| Formula | Space group | Theory | Result |
|---|---|---|---|
| Ca5Al | Cmmm | r2SCAN | average Bader volume of Ca 28.6 Å³; average Bader volume of Al 68.0 Å³ |
| HfTa3Fe8 | R3m | r2SCAN | average Bader volume of Hf 13.3 Å³; average Bader volume of Ta 15.7 Å³; average Bader volume of Fe 13.0 Å³ |